Simulation summary

Calculations on the YScIrNi (110) surface in F-43m (6.9 Å film) with r2SCAN meta-GGA yield an electron work function of 3.58 eV.
Calculations on the Ti3Te (111) surface in Pm-3m (14.1 Å film) with HSE06 hybrid DFT yield an electron work function of 3.82 eV.